Simulation summary

formula	case	method	min. W-F Wiberg bond order (WBO)	largest Wiberg index of any bond between tungsten and fluorine	Wiberg index for the tungsten–hydroxide bond
[WF₅(OH)]- (solvent: water)	octahedral, one unpaired electron	ωB97M-V/SMD//B3LYP-D4 with no outer waters	0.54	0.72	0.87